First-principles data

r²SCAN gives a Ga atom (bonded to 4 O; 3.78 Å from the defect) at interstitial H (charge -1; as H on metal; nearest metals Ga at 1.7 Å, In at 2.0 Å, In at 2.7 Å, Ga at 3.1 Å and Ga at 3.1 Å) in amorphous InGaZnO4 generated with a cooling rate of 270 K/ps (remark: not checked against measurements; a learned potential made the glass; usually not the lowest form at this charge; without the cell's charged background, about 0.2 eV higher per unit of positive charge; with the core hole its sign may differ) an initial-state chemical shift of the Ga 1s binding energy from its mean in the defect-free film of -0.02 eV and a change in the atom's initial-state Ga 1s binding energy on introducing the defect of -0.33 eV.